Task: estimate the r2SCAN molecular dynamics result for the recoil ejection of H from the surface of (110) surface of tungsten, initially bare, with 1.2 hydrogen atoms added per square nanometer (3.276 eV primary knock-on atom H in the topmost position, 3 H–W bonds to the slab, directed along the normal toward vacuum, 0.85 nm² cell, 0 K, one simulation).
Answer: force pulling the H back (at 2.21 fs) 1.73 eV/Å, force pulling the H back (at 4.79 fs) 2.01 eV/Å, force pulling the H back (at 8.27 fs) 1.64 eV/Å, force pulling the H back (at 12.52 fs) 0.59 eV/Å and force pulling the H back (at 19.65 fs) 0.23 eV/Å

Q: What does r2SCAN molecular dynamics give for the recoil ejection of H from the surface of silicon (111) terminated by hydrogen on each top silicon atom, then given 1.7 more hydrogen atoms per nm² (outermost H atom with 1 H-Si bond to the surface, 3.591 eV recoil along the outward surface normal, 1.15 nm² cell, 0 K, single trajectory)?
A: The force pulling the H back (at 2.18 fs) is 2.90 eV/Å, the force pulling the H back (at 5.09 fs) is 2.30 eV/Å, the force pulling the H back (at 9.58 fs) is 0.71 eV/Å and the force pulling the H back (at 14.97 fs) is 0.33 eV/Å.

Task: estimate the r2SCAN molecular dynamics result for the recoil ejection of H from the surface of Si0.5Ge0.5(100)-(2×1):H surface (initially one H per dimer atom) with HF added at a coverage of 3.3 nm⁻² (T = 0 K, cell area A = 1.22 nm², E_recoil = 3.356 eV, outward and ⊥ surface, H bound to 1 surface Ge, height −1.79 Å relative to the topmost atom, single trajectory).
Answer: force pulling the H back (at 2.25 fs) 2.78 eV/Å, force pulling the H back (at 5.28 fs) 2.23 eV/Å, force pulling the H back (at 9.82 fs) 0.68 eV/Å, force pulling the H back (at 16.24 fs) 0.27 eV/Å and force pulling the H back (at 24.46 fs) 0.10 eV/Å